Calculated properties

MACE-MPA-0 (machine-learned potential) gives Ac (Fm-3m, #225) a volume of 45.2 Å³ per atom.

HSE06 predicts that Zr₃PdNiCuAl₃ (P-6, #174) has a density of states within about 0.4 eV of the Fermi level of 0.461 states/eV per atom.

LDA gives the (010) surface of AgCuO2 (P21/c) (9.8 Å film) (remark: doubtful: it includes the strain energy of another functional's geometry) a surface energy of 1.32 J/m².

LDA gives Y₂Ir₆Al₃B (P-6m2, #187) a density of states within about 0.4 eV of the Fermi level of 0.485 states/eV per atom.

r2SCAN predicts that Hf3Zr3NiSb2 (P31m) has a density of states within about 0.4 eV of the Fermi level of 0.652 states/eV per atom.

PBEsol gives SrCa₂Ga (P4/mmm, #123) a bulk modulus of 22 GPa.

HSE06 predicts that Hf substituting for Ca in CaAu2Al (P63/mmc) (1 in 8) (remark: doubtful: it includes the strain energy of another functional's geometry) has a substitution energy of 0.77 eV.

HSE06 predicts that an Au substitutional on Pb (site 1 of 2) in MgPb₄S₅ (C2/m, #12) (1 in 12) (remark: doubtful) has a substitution energy of 2.14 eV.

PBEsol predicts that V3WMn4 (Pmmm) has a computed band gap of 0.00 eV.

mBEEF gives the (110) surface of LaPd2GeSb (P4/nmm) (4.5 Å film) a density of states within about 0.2 eV of the Fermi level of 0.652 states/eV per atom.

HSE06 gives the (001) surface of ZnTa2O6 (P42/mnm) (13.7 Å film) a mean distance to the nearest neighbour of 1.913 Å, a distance between the film's outermost nuclei of 13.31 Å and a shortest distance between two atoms of 1.853 Å.

r2SCAN gives the (110) face of Rh₈Ni (I4/mmm, #139) (5.6 Å film) a surface energy of 2.51 J/m².

HSE06 gives the (010) surface of Cu2In2Sb (C2/m) (11.5 Å film) a computed band gap of 0.00 eV.

r2SCAN predicts that Cu substituting for Sn in La2Sn2O7 (Fd-3m) (1 in 8) has a substitution energy of 6.09 eV.

PET-MAD-S 1.6 (machine-learned potential) predicts that Hf₄Zr₂GaSb₂ (Amm2, #38) has a formation energy of -0.63 eV per atom.

r²SCAN+D3(BJ)-ATM gives a Nb substitutional on Mg in AlB2-type MgB₂ (P6/mmm, #191) (25% Nb) a density of states within about 0.4 eV of the Fermi level of 0.261 states/eV per atom.

AM05 predicts that the (100) face of Sc₆RuCo (I4/mmm, #139) (11.1 Å film) (remark: doubtful: it includes the strain energy of another functional's geometry) has a surface energy of 1.48 J/m².

PET-OMAD-S (machine-learned potential) gives a sheet of IrSnSe4 (C2/m) (1 layer) (remark: doubtful: it includes the strain energy of another functional's geometry) a formation energy of -0.31 eV per atom.

PBEsol predicts that the (110) surface of SnCdSe2 (P4/mmm) (11.6 Å film) has a density of states within about 0.2 eV of the Fermi level of 0.191 states/eV per atom.

HSEsol+SOC gives the (11-20) surface of LaTaSi3 (P63/mmc) (12.4 Å film) a density of states within about 0.2 eV of the Fermi level of 0.438 states/eV per atom.

HSE06 gives the (110) surface of Ti3Fe2Pd (P4/mmm) (6.1 Å film) a density of states within about 0.2 eV of the Fermi level of 0.628 states/eV per atom.

PET-OMat-S (machine-learned potential) gives the (100) face of VWMoGe₆ (Fmm2, #42) (4.6 Å film) a surface energy of 1.29 J/m².

HSE06 predicts that the (11-20) surface of LaYSeS (R3m) (12.1 Å film) has a work function of 2.30 eV.

optPBE-vdW predicts that the (11-20) face of Ta₃W₂Mo (P3m1, #156) (9.1 Å film) (remark: doubtful: it includes the strain energy of another functional's geometry) has a surface energy of 2.77 J/m².

LDA predicts that Hf substituting for Y in YCoSi (P4/nmm) (1 in 8) has a density of states within about 0.4 eV of the Fermi level of 0.849 states/eV per atom.

HISS gives YScRhPt (P4mm) a density of states within about 0.4 eV of the Fermi level of 0.408 states/eV per atom.

r2SCAN predicts that the (11-20) face of TaWMo₂P₄ (P3m1, #156) (4.8 Å film) has a work function of 4.64 eV.

r²SCAN+D4 gives HgBi2 (P-3m1) (remark: doubtful) a mean Fermi velocity of 7.227 10⁵ m/s.

MACE-MPA-0 (machine-learned potential) predicts that Ga2Al3O8 (C2/m) has a volume of 10.1 Å³ per atom.

HSE06 gives Y substituting for Ru in SrRuO3 (I4/mcm) (1 in 8) a density of states within about 0.4 eV of the Fermi level of 0.063 states/eV per atom, a spin polarisation near the Fermi level of -99.59 %, a net spin moment of the cell of 15 μB and a largest spin moment on one atom of 1.651 μB.

HSE06 predicts that the (001) face of Mg₂NF (I4₁/amd, #141) (7.5 Å film) has a computed smallest direct gap of 3.191 eV.

r²SCAN+SOC predicts that a Pb substitutional on In (site 7 of 7) in In₇P₂As₄Sb (Cm, #8) (1 in 21) (remark: doubtful: it includes the strain energy of another functional's geometry) has a substitution energy of 1.47 eV.